First-principles data

| compound | space group | method | result |
|---|---|---|---|
| C$_4$F$_4$S$_3$ | P$\bar{1}$ | rVV10 | calculated smallest direct gap 1.871 eV |
| Ti2CoPd2Si4 | P-3m1 | DFT (r2SCAN) | volume 15 Å³/atom |